Computed values

1. Br2 Cl2 I2 Rb2 Te1 in C2/m, no. 12, -4.5% uniaxial strain along [010], other dimensions held: PBEsol mh* (harmonic average over directions) 0.963 m0, elastic strain energy 5.574 meV atom⁻¹, uniaxial stress (+ tensile, − compressive) -0.975 GPa
2. chlorine in Pbca, no. 61, at 8 GPa: r2SCAN+D3(BJ) mh* (harmonic average over directions) 1.399 m0
3. scandium(III) selenide in Fddd, no. 70, +3% uniaxial strain along [001]: BEEF-vdW mh* (harmonic average over directions) 0.359 m0, elastic strain energy 5.272 meV atom⁻¹, uniaxial stress (+ tensile, − compressive) 2.286 GPa
4. C4 Cl4 S3 in P1̄, no. 2, at 1 GPa: r2SCAN+D3(BJ) mh* (harmonic average over directions) 3.389 m0
5. carbon disulphide in P4₂/mnm, no. 136, at 6 GPa: r2SCAN+D3(BJ) (remark: doubtful) mh* (harmonic average over directions) 0.585 m0
6. SnSi2O6 in C222: PBEsol (remark: doubtful) mh* (harmonic average over directions) 1.936 m0
7. Se1 Te7 W4 in Pm, no. 6: rev-vdW-DF2 (remark: doubtful) mh* (harmonic average over directions) 1.452 m0
8. potassium aluminate in Pbca, no. 61, +1.6% biaxial strain in the (001) plane: LDA (remark: doubtful) mh* (harmonic average over directions) 3.616 m0
9. Al1 B2 O6 Y1 in R3̄, no. 148: TASK (remark: doubtful) mh* (harmonic average over directions) 2.574 m0
10. C₄H₇BrINTe₂ in Cc, no. 9, at 6 GPa: LDA mh* (harmonic average over directions) 1.691 m0
11. wurtzite cadmium(II) sulfide, +1% uniaxial strain along [1-100], other dimensions held: PBEsol mh* (harmonic average over directions) 0.335 m0, elastic strain energy 0.416 meV atom⁻¹, uniaxial stress (+ tensile, − compressive) 0.856 GPa; vs experimental value: unstrained CdS (P63mc): hole mass = 0.8 m_e (density-of-states)
12. Pt3 S8 Sn1 in C2/m, no. 12, +2.4% biaxial strain in the (100) plane, other dimensions held: LDA mh* (harmonic average over directions) 1.427 m0
13. Hf2 S4 Se2 Sn1 in P3m1, no. 156, at 0.5 GPa: r2SCAN+D3(BJ) mh* (harmonic average over directions) 0.342 m0
14. Ca2 Cd1 O6 U1 in Fm3̄m, no. 225: SCAN+rVV10 (remark: doubtful) mh* (harmonic average over directions) 1.103 m0
15. In2 O6 Sr3 in I4/mmm, no. 139: HLE16 mh* (harmonic average over directions) 1.475 m0
16. Cd1 Cu2 Ga2 S6 Zn1 in P1, no. 1, +2.4% biaxial strain in the (001) plane, other dimensions held: LDA mh* (harmonic average over directions) 0.308 m0